Simulation summary

Task: estimate the r2SCAN result for the neutral tin vacancy (V_{Sn}) in MnSnSe₄ [C2/m, no. 12] (36-site supercell, all Δμ = 0 relative to the elemental phases) (remark: doubtful: it includes the strain energy of another functional's geometry).
Answer: ΔEf 3.6 eV

Q: What does r2SCAN give for a neutral interstitial fluorine atom (Fᵢ) in Ga₆AsSb₅ [C2, no. 5] (36-site supercell, all Δμ = 0 relative to the elemental phases)?
A: The ΔEf is -2.0 eV.

Task: estimate the LDA result for a neutral native oxygen interstitial (Oᵢ) in CsRbHOCl [Cm, no. 8] (30-site supercell, all Δμ = 0 relative to the elemental phases) (remark: doubtful: it includes the strain energy of another functional's geometry).
Answer: ΔEf 0.1 eV

Task: estimate the BEEF-vdW result for a neutral interstitial hydrogen atom (Hᵢ) in Ba₂Sr₂Pd [P4/mmm, no. 123] (30-site supercell, all Δμ = 0 relative to the elemental phases) (remark: doubtful: it includes the strain energy of another functional's geometry).
Answer: ΔEf -0.5 eV

Task: estimate the AM05 result for a neutral V vacancy in NbVAl2 [P4/mmm] (32-atom cell, from the pure elements) (remark: doubtful: it includes the strain energy of another functional's geometry).
Answer: ΔEf 1.4 eV

Task: estimate the HSE06 result for the neutral sulfur vacancy (V_{S}) in KCuS [P6₃/mmc, no. 194] (24-site supercell, all Δμ = 0 relative to the elemental phases) (remark: doubtful: it includes the strain energy of another functional's geometry).
Answer: ΔEf 3.8 eV

Task: estimate the PBEsol result for the neutral palladium vacancy (V_{Pd}) in Ba₄PdZn₃ [Pmm2, no. 25] (32-site supercell, all Δμ = 0 relative to the elemental phases).
Answer: ΔEf 1.5 eV

Q: What does PBEsol give for the neutral boron vacancy (V_{B}) (site 2 of 3) in Ta₃W₃B₄ [C2, no. 5] (30-site supercell, all Δμ = 0 relative to the elemental phases)?
A: The ΔEf is 2.2 eV.

Task: estimate the HSE06 result for a neutral aluminum-on-gallium antisite defect (Al_{Ga}) in GaAl₃N₂As₂ [Pm, no. 6] (32-site supercell, all Δμ = 0 relative to the elemental phases) (remark: doubtful: it includes the strain energy of another functional's geometry).
Answer: ΔEf -1.0 eV

Task: estimate the HSE06 result for the neutral indium vacancy (V_{In}) in MgInAl [P4/nmm, no. 129] (54-site supercell, all Δμ = 0 relative to the elemental phases) (remark: doubtful: it includes the strain energy of another functional's geometry).
Answer: ΔEf 0.4 eV

Q: What does HSE06 give for the neutral zinc vacancy (V_{Zn}) (site 2 of 3) in CdHg₂Zn₃Te₆ [Cm, no. 8] (36-site supercell, all Δμ = 0 relative to the elemental phases) (remark: doubtful: it includes the strain energy of another functional's geometry)?
A: The ΔEf is 3.0 eV.

Q: What does r2SCAN+rVV10 give for a neutral K vacancy (site 2 of 3) in K3NaZn2Sn2 [Pm] (32-atom cell, from the pure elements) (remark: doubtful: it includes the strain energy of another functional's geometry)?
A: The ΔEf is 1.5 eV.

Task: estimate the PET-OMat-S (machine-learned potential) result for a neutral C vacancy in LaCoC [P42/mmc] (24-atom cell, from the pure elements).
Answer: ΔEf 1.4 eV

Q: What does HSE06 give for the neutral silicon vacancy (V_{Si}) in Cu₂SiTe₄ [I4̄2m, no. 121] (35-site supercell, all Δμ = 0 relative to the elemental phases) (remark: doubtful: it includes the strain energy of another functional's geometry)?
A: The ΔEf is 1.3 eV.

Task: estimate the PET-OMat-S (machine-learned potential) result for a neutral interstitial carbon atom (Cᵢ) in PtNi₅Al₆ [Cmmm, no. 65] (36-site supercell, all Δμ = 0 relative to the elemental phases).
Answer: ΔEf 2.5 eV

Q: What does r2SCAN give for the neutral calcium vacancy (V_{Ca}) (site 1 of 4) in Ca₆RhPt [Amm2, no. 38] (24-site supercell, all Δμ = 0 relative to the elemental phases)?
A: The ΔEf is 2.0 eV.

Q: What does PBEsol give for a neutral Cs interstitial in CsScHgF6 [P312] (27-atom cell, from the pure elements)?
A: The ΔEf is -2.0 eV.

Q: What does LDA give for a neutral Pb vacancy (site 2 of 2) in Cs3RbCd2Pb2 [Pm] (32-atom cell, from the pure elements) (remark: doubtful: it includes the strain energy of another functional's geometry)?
A: The ΔEf is 1.9 eV.

Task: estimate the r2SCAN result for a neutral P vacancy (5-fold site) in Ca2ScRh7P3 [I-4m2] (26-atom cell, from the pure elements).
Answer: ΔEf 4.2 eV

Q: What does PET-OMAD-S (machine-learned potential) give for a neutral Ca vacancy in CaPdCd [Pnma] (24-atom cell, from the pure elements)?
A: The ΔEf is 2.7 eV.

Q: What does r2SCAN+rVV10 give for the neutral calcium vacancy (V_{Ca}) in CaRh₂GaGe [I4mm, no. 107] (25-site supercell, all Δμ = 0 relative to the elemental phases)?
A: The ΔEf is 3.8 eV.

Q: What does HSE06 give for the neutral tellurium vacancy (V_{Te}) (site 5 of 6) in MgCdZn₄Te₆ [Pmm2, no. 25] (24-site supercell, all Δμ = 0 relative to the elemental phases) (remark: doubtful: it includes the strain energy of another functional's geometry)?
A: The ΔEf is 3.2 eV.

Task: estimate the AM05 result for a neutral interstitial hydrogen atom (Hᵢ) in NbPdGe [P6̄2m, no. 189] (27-site supercell, all Δμ = 0 relative to the elemental phases) (remark: doubtful: it includes the strain energy of another functional's geometry).
Answer: ΔEf 0.2 eV

Task: estimate the PBEsol result for a neutral La-on-Mg antisite in MgLaPt4Al2 [R-3m] (32-atom cell, from the pure elements).
Answer: ΔEf 2.2 eV

Q: What does PBEsol give for a neutral lead-on-selenium antisite defect (Pb_{Se}) (site 4 of 4) in MgPb₂Se₃ [P3̄m1, no. 164] (48-site supercell, all Δμ = 0 relative to the elemental phases) (remark: doubtful)?
A: The ΔEf is 3.6 eV.

Q: What does MACE-MPA-0 (machine-learned potential) give for a neutral interstitial hydrogen atom (Hᵢ) in Y₁₀Ga₃Sb₃ [P6̄2m, no. 189] (32-site supercell, all Δμ = 0 relative to the elemental phases)?
A: The ΔEf is -0.9 eV.

Task: estimate the r2SCAN+SOC result for the neutral sulfur vacancy (V_{S}) in NiTeS₂ [R3̄m, no. 166] (28-site supercell, all Δμ = 0 relative to the elemental phases) (remark: doubtful: a reported test of magnetic order or of stability may not show what is said of it).
Answer: ΔEf 0.3 eV

Q: What does r2SCAN+D3(BJ) give for a neutral Cu vacancy in Pd3AgCu2 [P4/mmm] (24-atom cell, from the pure elements)?
A: The ΔEf is 1.5 eV.

Q: What does PBEsol give for the neutral nickel vacancy (V_{Ni}) (next to 1 Al and 11 Ni) in Ni₈Al [I4/mmm, no. 139] (supercell of 27 atoms, under nickel-rich conditions)?
A: The ΔEf is 1.9 eV.

Task: estimate the SevenNet-l3i5 (machine-learned potential) result for a neutral Al vacancy in UAl3 [Pm-3m] (32-atom cell, U-rich).
Answer: ΔEf 1.9 eV

Task: estimate the r2SCAN result for a neutral interstitial krypton atom (Krᵢ) in Mg₃Zr [P4/mmm, no. 123] (supercell of 48 atoms, under zirconium-rich conditions).
Answer: ΔEf 6.5 eV

Q: What does r2SCAN give for a neutral native oxygen interstitial (Oᵢ) in BaBiBO₄ [C2/m, no. 12] (42-site supercell, all Δμ = 0 relative to the elemental phases)?
A: The ΔEf is 0.7 eV.